1. amorphous form of InGaZnO<sub>4</sub>, O atom (bonded to 1 In, 1 Ga and 1 Zn; 2.67 Å from the defect) at an O vacancy (charge +2; the missing O was bonded to 1 Ga and 2 Zn; nearest metals Zn at 2.2 Å, Ga at 2.5 Å, Zn at 2.8 Å, Ga at 3.1 Å and Ga at 3.5 Å): DFT (r2SCAN) (remark: such values missed their lab check; a learned potential made the glass) ¹⁷O quadrupole coupling constant (C_Q) 5.13 MHz, asymmetry η<sub>Q</sub> of the quadrupole coupling tensor 0.33
2. amorphous InGaZnO_x (In/Ga/Zn molar ratio 2/1/1), O atom (bonded to 2 In and 2 Zn; 2.83 Å from the defect) at interstitial H (charge +1; as a hydroxyl; nearest metals Zn at 2.5 Å, In at 2.5 Å, In at 2.6 Å, Ga at 2.7 Å and In at 3.1 Å): HSE06 on r2SCAN geometries (remark: such values missed their lab check; a learned potential made the glass) ¹⁷O quadrupole coupling constant (C_Q) -2.67 MHz
3. a-In-Zn-O (cation ratio In:Zn = 1:1), O atom (bonded to 3 In and 1 Zn at 1.98 to 2.28 Å), pristine, quenched model 1: HSE06 on r2SCAN geometries (remark: such values missed their lab check; a learned potential made the glass) ¹⁷O quadrupole coupling constant (C_Q) 1.94 MHz